First-principles data

Compound  Space group  Method  Formation energy [eV/atom]
orthorhombic TaMo7  #65  r2SCAN+D3(BJ)-ATM  -0.07